Relaxed structures from a DFT study of Cu on Pt's site at the 1/2⟨110⟩ 60° dislocation in Pt (Fm-3m)

They can include metastable forms and reference structures, such as a clean host or a free molecule. Learned potentials proposed many of the starting structures, and made any amorphous part.

The defect in the dipole's cell (CuPt629), relaxed in PBEsol with the first 420 atoms held:
630
Lattice="42.2779 0 -0.6929 1.1936 27.1104 0.6847 0 0 8.3149" pbc="T T T"
Pt 19.886 1.14 -0.294
Pt 26.504 3.087 -0.287
Pt 40.86 10.074 -0.264
Pt 42.398 12.442 -0.335
Pt 14.929 1.365 -0.198
Pt 28.166 5.28 -0.194
Pt 23.306 5.441 -0.23
Pt 25.012 7.633 -0.173
Pt 39.349 7.726 -0.17
Pt 31.406 2.979 -0.138
Pt 41.211 3.319 -0.053
Pt 33.006 5.25 -0.098
Pt 37.839 5.403 -0.083
Pt 29.799 7.508 -0.136
Pt 34.577 7.553 -0.115
Pt 39.685 1.034 0.012
Pt 36.293 3.096 -0.031
Pt 6.497 8.136 0.16
Pt 19.104 19.406 0.208
Pt 3.283 10.302 0.276
Pt 1.832 7.935 0.397
Pt 19.376 26.111 0.375
Pt 3.902 3.552 0.641
Pt 0.425 5.613 0.55
Pt 2.385 1.282 0.67
Pt 5.384 5.79 0.67
Pt 7.409 1.505 0.841
Pt 42.799 23.824 0.782
Pt 22.359 1.022 1.047
Pt 17.409 1.259 1.143
Pt 24.053 3.176 1.091
Pt 40.049 12.33 1.115
Pt 41.607 14.702 1.062
Pt 12.444 1.446 1.191
Pt 28.954 3.017 1.151
Pt 19.124 3.394 1.151
Pt 9.064 3.68 1.159
Pt 30.59 5.237 1.244
Pt 25.738 5.352 1.16
Pt 20.866 5.542 1.173
Pt 15.929 5.752 1.247
Pt 27.405 7.556 1.227
Pt 22.625 7.728 1.214
Pt 41.734 7.829 1.162
Pt 38.498 9.97 1.181
Pt 33.849 3.011 1.324
Pt 14.135 3.605 1.255
Pt 35.419 5.313 1.308
Pt 40.266 5.507 1.277
Pt 10.762 5.854 1.346
Pt 32.19 7.507 1.269
Pt 36.963 7.631 1.253
Pt 17.899 7.949 1.26
Pt 13.284 8.148 1.343
Pt 19.616 10.17 1.302
Pt 37.2 0.908 1.405
Pt 42.171 1.156 1.377
Pt 38.747 3.204 1.353
Pt 8.763 8.133 1.436
Pt 14.958 10.408 1.369
Pt 21.236 12.392 1.36
Pt 16.558 12.638 1.411
Pt 2.049 26.11 1.411
Pt 7.009 26.345 1.436
Pt 10.299 10.499 1.458
Pt 11.866 12.784 1.473
Pt 18.149 14.861 1.467
Pt 13.451 15.044 1.499
Pt 8.742 15.061 1.545
Pt 15.062 17.283 1.539
Pt 10.327 17.362 1.539
Pt 7.154 19.589 1.536
Pt 3.893 21.74 1.505
Pt 8.726 21.892 1.52
Pt 5.439 24.047 1.453
Pt 5.625 10.413 1.583
Pt 7.17 12.741 1.56
Pt 4.032 14.919 1.631
Pt 5.595 17.263 1.58
Pt 2.381 19.417 1.591
Pt 16.719 19.502 1.596
Pt 11.931 19.631 1.558
Pt 13.566 21.857 1.617
Pt 10.327 24.161 1.561
Pt 4.186 8.041 1.68
Pt 0.937 10.184 1.742
Pt 2.468 12.557 1.679
Pt 0.869 17.07 1.684
Pt 18.426 21.693 1.653
Pt 20.14 23.853 1.695
Pt 15.229 24.049 1.711
Pt 21.849 25.993 1.715
Pt 11.971 26.372 1.709
Pt 16.908 26.219 1.792
Pt 2.878 5.714 1.933
Pt 1.406 3.435 2.005
Pt 4.893 1.414 2.082
Pt 41.839 25.987 2.124
Pt 6.46 3.672 2.175
Pt 42.273 19.314 2.337
Pt 42.398 12.442 2.437
Pt 19.886 1.14 2.478
Pt 9.943 1.492 2.474
Pt 26.504 3.087 2.484
Pt 21.594 3.28 2.498
Pt 23.306 5.441 2.541
Pt 40.859 10.074 2.507
Pt 14.929 1.365 2.573
Pt 31.406 2.979 2.634
Pt 16.637 3.508 2.587
Pt 28.166 5.28 2.577
Pt 18.411 5.65 2.59
Pt 8.079 5.824 2.644
Pt 29.799 7.508 2.636
Pt 25.012 7.633 2.599
Pt 39.349 7.726 2.602
Pt 20.252 7.835 2.617
Pt 36.293 3.096 2.741
Pt 41.211 3.319 2.719
Pt 11.615 3.668 2.662
Pt 33.006 5.25 2.674
Pt 37.839 5.403 2.688
Pt 13.394 5.828 2.683
Pt 34.577 7.553 2.657
Pt 15.576 8.061 2.684
Pt 21.955 10.049 2.667
Pt 17.285 10.295 2.717
Pt 39.685 1.034 2.783
Pt 11.017 8.177 2.773
Pt 12.629 10.482 2.798
Pt 18.898 12.518 2.77
Pt 14.214 12.732 2.826
Pt 2.986 23.939 2.84
Pt 4.534 26.236 2.789
Pt 6.497 8.136 2.932
Pt 7.97 10.47 2.898
Pt 9.519 12.784 2.899
Pt 15.803 14.967 2.87
Pt 11.096 15.078 2.904
Pt 17.423 17.193 2.923
Pt 7.96 17.331 2.938
Pt 12.695 17.344 2.923
Pt 4.767 19.512 2.939
Pt 9.541 19.634 2.925
Pt 1.466 21.637 2.916
Pt 6.312 21.83 2.886
Pt 11.142 21.902 2.95
Pt 7.883 24.131 2.87
Pt 9.486 26.403 2.935
Pt 3.283 10.302 3.048
Pt 4.817 12.664 3.001
Pt 6.387 15.004 2.968
Pt 3.231 17.173 3.01
Pt 19.104 19.406 2.98
Pt 14.325 19.58 2.967
Pt 15.994 21.783 3.035
Pt 12.779 24.121 3.044
Pt 1.679 14.814 3.077
Pt 17.681 23.958 3.103
Pt 19.376 26.111 3.147
Pt 1.832 7.935 3.169
Pt 14.443 26.308 3.173
Pt 0.425 5.613 3.322
Pt 2.385 1.282 3.441
Pt 3.902 3.552 3.412
Pt 5.385 5.79 3.442
Pt 7.409 1.505 3.613
Pt 42.799 23.824 3.553
Pt 22.359 1.022 3.818
Pt 41.607 14.702 3.833
Pt 17.409 1.259 3.915
Pt 28.954 3.017 3.923
Pt 24.053 3.176 3.863
Pt 19.124 3.394 3.923
Pt 9.064 3.68 3.931
Pt 25.738 5.352 3.931
Pt 20.866 5.543 3.944
Pt 41.734 7.829 3.933
Pt 40.049 12.33 3.886
Pt 12.444 1.446 3.963
Pt 14.135 3.605 4.027
Pt 30.59 5.237 4.016
Pt 40.266 5.507 4.048
Pt 15.929 5.752 4.018
Pt 32.19 7.507 4.04
Pt 27.405 7.556 3.998
Pt 36.963 7.631 4.025
Pt 22.625 7.728 3.986
Pt 17.9 7.949 4.032
Pt 38.498 9.97 3.953
Pt 42.171 1.156 4.149
Pt 33.849 3.011 4.096
Pt 38.747 3.204 4.125
Pt 35.419 5.313 4.079
Pt 10.763 5.854 4.118
Pt 13.284 8.148 4.114
Pt 19.616 10.17 4.074
Pt 14.958 10.408 4.14
Pt 21.236 12.392 4.132
Pt 37.2 0.908 4.177
Pt 8.763 8.133 4.208
Pt 10.299 10.499 4.23
Pt 16.558 12.638 4.183
Pt 11.866 12.784 4.245
Pt 18.149 14.861 4.239
Pt 5.439 24.047 4.225
Pt 2.049 26.11 4.182
Pt 7.009 26.345 4.208
Pt 7.17 12.741 4.331
Pt 13.451 15.044 4.271
Pt 8.742 15.061 4.316
Pt 15.062 17.283 4.311
Pt 10.327 17.362 4.311
Pt 7.153 19.589 4.308
Pt 11.931 19.631 4.33
Pt 3.893 21.74 4.277
Pt 8.726 21.892 4.292
Pt 10.327 24.161 4.332
Pt 5.625 10.413 4.355
Pt 2.468 12.557 4.45
Pt 4.032 14.919 4.403
Pt 5.595 17.263 4.352
Pt 2.381 19.417 4.362
Pt 16.719 19.502 4.367
Pt 18.426 21.693 4.425
Pt 13.566 21.857 4.389
Pt 4.186 8.041 4.452
Pt 0.937 10.184 4.514
Pt 0.869 17.07 4.456
Pt 20.14 23.853 4.467
Pt 15.229 24.049 4.482
Pt 21.849 25.992 4.487
Pt 11.971 26.372 4.48
Pt 16.908 26.219 4.564
Pt 2.878 5.714 4.705
Pt 1.406 3.435 4.777
Pt 4.894 1.414 4.854
Pt 6.46 3.672 4.947
Pt 41.839 25.987 4.895
Pt 42.273 19.314 5.109
Pt 19.886 1.14 5.25
Pt 9.943 1.492 5.246
Pt 42.398 12.442 5.208
Pt 14.929 1.365 5.345
Pt 26.504 3.087 5.256
Pt 21.594 3.28 5.27
Pt 28.166 5.28 5.349
Pt 23.306 5.441 5.313
Pt 40.859 10.074 5.279
Pt 31.406 2.979 5.406
Pt 16.638 3.508 5.359
Pt 11.615 3.668 5.433
Pt 33.006 5.25 5.445
Pt 18.412 5.65 5.362
Pt 8.079 5.824 5.416
Pt 29.799 7.508 5.408
Pt 25.012 7.633 5.37
Pt 34.577 7.553 5.428
Pt 39.349 7.726 5.373
Pt 20.252 7.835 5.389
Pt 21.955 10.049 5.439
Pt 36.293 3.096 5.513
Pt 41.211 3.319 5.491
Pt 37.839 5.403 5.46
Pt 13.394 5.828 5.455
Pt 15.576 8.061 5.456
Pt 11.017 8.177 5.545
Pt 17.285 10.295 5.489
Pt 18.898 12.518 5.542
Pt 39.685 1.034 5.555
Pt 12.629 10.482 5.569
Pt 14.214 12.732 5.597
Pt 15.803 14.967 5.641
Pt 2.986 23.939 5.612
Pt 7.883 24.131 5.642
Pt 4.534 26.236 5.56
Pt 6.497 8.136 5.703
Pt 7.97 10.47 5.67
Pt 9.519 12.784 5.67
Pt 6.387 15.004 5.739
Pt 11.096 15.078 5.675
Pt 17.423 17.193 5.695
Pt 7.96 17.331 5.71
Pt 12.695 17.344 5.695
Pt 4.767 19.512 5.711
Pt 9.541 19.634 5.697
Pt 14.325 19.58 5.739
Pt 1.465 21.637 5.688
Pt 6.312 21.83 5.658
Pt 11.142 21.902 5.722
Pt 9.486 26.403 5.706
Pt 3.283 10.302 5.819
Pt 4.817 12.664 5.772
Pt 1.679 14.814 5.848
Pt 3.231 17.173 5.782
Pt 19.104 19.406 5.751
Pt 15.994 21.783 5.807
Pt 12.779 24.121 5.815
Pt 1.832 7.935 5.94
Pt 17.68 23.958 5.875
Pt 19.376 26.111 5.919
Pt 14.443 26.308 5.944
Pt 0.425 5.613 6.093
Pt 2.385 1.282 6.213
Pt 3.902 3.552 6.184
Pt 5.385 5.79 6.213
Pt 42.799 23.824 6.325
Pt 7.409 1.505 6.384
Pt 22.359 1.022 6.59
Pt 24.053 3.176 6.634
Pt 41.607 14.702 6.605
Pt 17.409 1.259 6.687
Pt 12.444 1.446 6.735
Pt 28.954 3.017 6.695
Pt 19.124 3.394 6.695
Pt 9.064 3.68 6.702
Pt 25.738 5.352 6.703
Pt 20.866 5.543 6.716
Pt 41.734 7.829 6.705
Pt 38.498 9.97 6.725
Pt 40.049 12.33 6.658
Pt 14.135 3.605 6.798
Pt 30.59 5.237 6.788
Pt 40.266 5.507 6.82
Pt 15.929 5.752 6.79
Pt 32.19 7.507 6.812
Pt 27.405 7.556 6.77
Pt 36.963 7.631 6.797
Pt 22.625 7.728 6.758
Pt 17.9 7.949 6.803
Pt 19.616 10.17 6.846
Pt 37.2 0.908 6.948
Pt 42.171 1.156 6.921
Pt 33.849 3.011 6.867
Pt 38.747 3.204 6.897
Pt 35.419 5.313 6.851
Pt 10.762 5.854 6.889
Pt 13.284 8.148 6.886
Pt 14.958 10.408 6.912
Pt 21.236 12.392 6.904
Pt 8.763 8.133 6.98
Pt 10.299 10.499 7.002
Pt 16.558 12.638 6.954
Pt 11.866 12.784 7.017
Pt 18.149 14.861 7.011
Pt 13.451 15.044 7.042
Pt 3.893 21.74 7.048
Pt 5.439 24.047 6.996
Pt 2.049 26.11 6.954
Pt 7.009 26.345 6.979
Pt 5.625 10.413 7.126
Pt 7.17 12.741 7.103
Pt 8.742 15.061 7.088
Pt 5.595 17.263 7.123
Pt 15.062 17.283 7.083
Pt 10.327 17.362 7.083
Pt 2.381 19.417 7.134
Pt 16.719 19.502 7.139
Pt 7.153 19.589 7.08
Pt 11.931 19.631 7.101
Pt 8.726 21.892 7.063
Pt 10.327 24.161 7.104
Pt 4.186 8.041 7.224
Pt 2.468 12.557 7.222
Pt 4.032 14.919 7.174
Pt 0.869 17.07 7.227
Pt 18.426 21.693 7.196
Pt 13.566 21.857 7.16
Pt 20.14 23.853 7.239
Pt 0.937 10.184 7.286
Pt 15.229 24.049 7.254
Pt 21.849 25.992 7.259
Pt 16.908 26.219 7.336
Pt 11.971 26.372 7.252
Pt 1.406 3.435 7.549
Pt 2.878 5.714 7.477
Pt 4.893 1.414 7.625
Pt 6.46 3.672 7.718
Pt 41.839 25.987 7.667
Pt 42.273 19.314 7.88
Pt 9.943 1.492 8.018
Pt 21.594 3.28 8.042
Pt 16.637 3.508 8.131
Pt 18.411 5.65 8.134
Pt 11.615 3.668 8.205
Pt 8.079 5.824 8.187
Pt 13.393 5.828 8.227
Pt 20.252 7.835 8.16
Pt 15.576 8.061 8.227
Pt 21.955 10.049 8.211
Pt 11.017 8.177 8.317
Pt 17.285 10.295 8.261
Pt 12.629 10.482 8.341
Pt 18.898 12.518 8.314
Pt 4.533 26.236 8.332
Pt 7.97 10.47 8.442
Pt 14.214 12.732 8.369
Pt 9.519 12.784 8.442
Pt 15.803 14.967 8.413
Pt 11.096 15.078 8.447
Pt 6.312 21.83 8.429
Pt 2.986 23.939 8.384
Pt 7.883 24.131 8.414
Pt 4.817 12.664 8.544
Pt 6.387 15.004 8.511
Pt 17.423 17.193 8.467
Pt 7.96 17.331 8.482
Pt 12.695 17.344 8.467
Pt 4.767 19.512 8.483
Pt 9.541 19.634 8.468
Pt 14.325 19.58 8.511
Pt 1.465 21.637 8.46
Pt 11.142 21.902 8.493
Pt 9.485 26.403 8.478
Pt 1.679 14.814 8.62
Pt 3.231 17.173 8.554
Pt 15.994 21.783 8.578
Pt 17.68 23.958 8.647
Pt 12.779 24.121 8.587
Pt 14.443 26.308 8.716
Pt 24.829 0.913 -0.367
Pt 29.762 0.764 -0.281
Pt 39.258 14.589 -0.259
Pt 36.133 9.882 -0.16
Pt 37.696 12.228 -0.211
Pt 31.403 9.782 -0.119
Pt 26.668 9.852 -0.117
Pt 28.281 12.098 -0.077
Pt 32.986 12.088 -0.125
Pt 29.864 14.375 -0.051
Pt 34.554 14.41 -0.138
Pt 34.723 0.798 -0.013
Pt 23.578 12.273 -0.045
Pt 25.17 14.498 0.011
Pt 31.419 16.681 -0.049
Pt 20.491 14.741 0.061
Pt 26.774 16.73 0.051
Pt 22.113 16.964 0.12
Pt 28.467 18.984 0.06
Pt 31.049 21.252 0.074
Pt 23.833 19.186 0.16
Pt 25.825 21.38 0.17
Pt 20.869 21.591 0.249
Pt 27.616 23.52 0.164
Pt 29.297 25.682 0.239
Pt 32.684 23.464 0.274
Pt 22.614 23.738 0.269
Pt 24.329 25.873 0.277
Pt 34.327 25.64 0.585
Pt 36.346 21.349 0.762
Pt 37.831 23.59 0.783
Pt 39.348 25.862 0.753
Pt 41.305 21.529 0.871
Pt 27.293 0.822 1.029
Pt 39.889 19.209 1.016
Pt 38.438 16.847 1.139
Pt 35.34 12.143 1.225
Pt 36.907 14.485 1.191
Pt 35.2 19.011 1.24
Pt 32.245 0.737 1.261
Pt 29.035 9.796 1.27
Pt 33.769 9.812 1.254
Pt 24.306 9.941 1.271
Pt 30.632 12.065 1.288
Pt 25.927 12.168 1.324
Pt 32.208 14.357 1.297
Pt 33.742 16.682 1.29
Pt 27.515 14.406 1.368
Pt 22.83 14.615 1.423
Pt 29.096 16.658 1.395
Pt 30.692 18.948 1.396
Pt 24.443 16.84 1.476
Pt 19.773 17.084 1.526
Pt 26.153 19.073 1.509
Pt 28.355 21.292 1.501
Pt 30.122 23.452 1.539
Pt 21.481 19.299 1.579
Pt 33.65 21.312 1.568
Pt 23.325 21.484 1.602
Pt 25.102 23.622 1.602
Pt 26.81 25.763 1.622
Pt 31.788 25.642 1.728
Pt 35.268 23.469 2.025
Pt 36.837 25.728 2.113
Pt 40.325 23.707 2.188
Pt 38.849 21.428 2.26
Pt 24.828 0.912 2.404
Pt 40.789 16.961 2.446
Pt 29.76 0.762 2.49
Pt 39.258 14.59 2.512
Pt 37.52 19.106 2.493
Pt 36.134 9.881 2.612
Pt 32.986 12.078 2.648
Pt 37.696 12.227 2.561
Pt 34.554 14.408 2.634
Pt 36.09 16.736 2.606
Pt 31.402 9.777 2.654
Pt 26.668 9.853 2.654
Pt 28.279 12.095 2.695
Pt 23.578 12.273 2.726
Pt 29.863 14.356 2.721
Pt 31.423 16.642 2.736
Pt 34.721 0.796 2.759
Pt 25.17 14.498 2.783
Pt 20.49 14.74 2.833
Pt 26.767 16.73 2.827
Pt 28.447 18.978 2.847
Pt 32.934 19.006 2.756
Pt 22.113 16.963 2.892
Pt 23.836 19.185 2.935
Pt 30.966 21.254 2.851
Pt 25.807 21.381 2.944
Pt 27.603 23.516 2.937
Pt 20.866 21.591 3.021
Pt 32.657 23.448 3.047
Pt 22.612 23.738 3.041
Pt 29.292 25.676 3.014
Pt 24.328 25.873 3.049
Pt 34.316 25.633 3.356
Pt 36.339 21.35 3.532
Pt 39.346 25.862 3.524
Pt 41.305 21.529 3.642
Pt 37.827 23.589 3.554
Pt 27.292 0.822 3.799
Pt 39.886 19.209 3.783
Pt 38.438 16.846 3.91
Pt 32.244 0.736 4.032
Pt 29.035 9.796 4.043
Pt 33.768 9.813 4.026
Pt 24.306 9.942 4.042
Pt 35.34 12.143 3.997
Pt 36.907 14.485 3.963
Pt 35.212 19.005 4.022
Pt 30.633 12.064 4.062
Pt 25.927 12.169 4.096
Pt 27.515 14.408 4.141
Pt 32.208 14.357 4.066
Pt 33.744 16.682 4.072
Pt 22.83 14.617 4.195
Pt 29.097 16.66 4.172
Pt 30.693 18.948 4.209
Pt 24.445 16.842 4.251
Pt 19.773 17.084 4.298
Pt 26.163 19.076 4.285
Pt 21.481 19.3 4.348
Pt 28.347 21.29 4.28
Pt 33.657 21.309 4.34
Pt 30.118 23.445 4.319
Pt 23.325 21.484 4.376
Pt 25.101 23.622 4.376
Pt 26.81 25.763 4.395
Pt 31.785 25.639 4.499
Pt 35.272 23.471 4.796
Pt 36.839 25.729 4.883
Pt 38.854 21.428 5.03
Pt 40.326 23.708 4.959
Pt 24.829 0.913 5.176
Pt 40.788 16.961 5.216
Pt 29.761 0.764 5.261
Pt 37.696 12.228 5.332
Pt 39.258 14.589 5.284
Pt 37.531 19.104 5.268
Pt 31.403 9.782 5.426
Pt 26.668 9.853 5.426
Pt 36.133 9.882 5.384
Pt 32.985 12.088 5.422
Pt 34.553 14.409 5.405
Pt 36.096 16.737 5.378
Pt 34.724 0.798 5.53
Pt 28.28 12.099 5.467
Pt 23.578 12.273 5.498
Pt 29.865 14.373 5.494
Pt 31.42 16.678 5.523
Pt 25.171 14.5 5.555
Pt 20.491 14.741 5.604
Pt 26.778 16.734 5.602
Pt 28.486 18.99 5.646
Pt 32.903 19.021 5.557
Pt 31.034 21.241 5.63
Pt 22.114 16.965 5.663
Pt 23.836 19.187 5.708
Pt 25.824 21.382 5.719
Pt 27.613 23.519 5.713
Pt 20.869 21.592 5.793
Pt 32.677 23.458 5.821
Pt 22.614 23.739 5.813
Pt 29.296 25.679 5.786
Pt 24.329 25.873 5.821
Pt 34.326 25.639 6.128
Pt 36.357 21.347 6.303
Pt 37.835 23.592 6.325
Pt 39.35 25.863 6.295
Pt 41.306 21.53 6.414
Pt 27.293 0.825 6.571
Pt 39.892 19.209 6.558
Pt 36.907 14.486 6.735
Pt 38.44 16.846 6.683
Pt 32.247 0.739 6.804
Pt 29.036 9.798 6.814
Pt 33.769 9.815 6.798
Pt 24.307 9.942 6.814
Pt 30.633 12.076 6.833
Pt 35.341 12.144 6.768
Pt 32.205 14.381 6.839
Pt 33.752 16.686 6.838
Pt 35.201 19.01 6.79
Pt 25.925 12.166 6.867
Pt 27.513 14.402 6.911
Pt 29.112 16.683 6.943
Pt 22.83 14.616 6.966
Pt 24.446 16.842 7.02
Cu 30.681 18.968 6.966
Pt 19.774 17.084 7.069
Pt 26.169 19.076 7.051
Pt 21.479 19.3 7.12
Pt 28.413 21.303 7.05
Pt 33.686 21.319 7.112
Pt 23.333 21.486 7.146
Pt 30.147 23.447 7.086
Pt 25.108 23.624 7.147
Pt 26.813 25.765 7.166
Pt 31.792 25.645 7.27
Pt 35.287 23.475 7.567
Pt 40.327 23.708 7.732
Pt 36.844 25.732 7.656
Pt 38.854 21.428 7.804
Pt 40.789 16.961 7.989
Pt 37.528 19.106 8.037
Pt 36.096 16.739 8.151
Pt 32.895 19.018 8.266
